| Formula | Symmetry | Case | Method | Remark | Principal ¹⁹F hyperfine value (smallest in size) [MHz] | Principal ¹⁹F hyperfine value (middle in size) [MHz] | Principal ¹⁹F hyperfine value (largest in size) [MHz] | Core-polarization part of the isotropic ¹⁹F hyperfine coupling [MHz] |
|---|---|---|---|---|---|---|---|---|
| monoclinic ZnGaInO4 | P2/m | F-Sn pair (F(i)–Sn(Ga)), Ga and Zn ordered in rows, charge +1, spin 1/2, about Cs symmetry, nucleus: F with 2 Zn at 1.95 Å and 1 Sn at 2.07 Å, part of the defect, 2.29 Å from the atom with the most spin | hybrid DFT (HSE06) | in a test radical the isotropic part was over 25% off the all-electron value | 58.3 | 58.8 | 191 | -27.5 |
| alpha-quartz SiO2 | P3_221 | P-F pair (P(Si)–F(O)), charge -1, spin 1/2, about C1 symmetry, nucleus: F with 1 Si at 1.69 Å, part of the defect, 2.64 Å from the atom with the most spin | hybrid DFT (HSE06) | this charge is never the stable one; in a test radical the isotropic part was over 25% off the all-electron value | 81.3 | 88.4 | 282 | -39.7 |
| monoclinic HfO2 | P2_1/c | H-F pair (H(i)–F(O)), charge -1, spin 1/2, on the O site with 3 Hf at a mean 2.08 Å, about C1 symmetry, nucleus: F with 1 H at 2.14 Å and 3 Hf at 2.18 to 2.27 Å, part of the defect, 2.19 Å from the atom with the most spin | hybrid DFT (HSE06) | this charge is never the stable one; in a test radical the isotropic part was over 25% off the all-electron value | 7.59 | 8.93 | 23.0 | -1.88 |
| alpha-GaN | - | vacancy-F pair (V(Ga)–F(N)), charge +1, spin 1, about Cs symmetry, nucleus: F with 3 Ga at 2.08 to 2.11 Å, part of the defect, 3.6 Å from the atom with the most spin | hybrid DFT (HSE06) | the ground state is unsure; in a test radical the isotropic part was over 25% off the all-electron value | -3.34 | -5.72 | -7.59 | -0.53 |
| alpha-Al2O3 | R-3c | F on O's site next to interstitial H, charge +1, spin 1/2, about C1 symmetry, nucleus: F with 4 Al at 1.93 to 2.20 Å and 1 H at 2.01 Å, part of the defect, 2.01 Å from the atom with the most spin | hybrid DFT (HSE06) | this charge is never the stable one; in a test radical the isotropic part was over 25% off the all-electron value | 251 | 251 | 431 | -34.7 |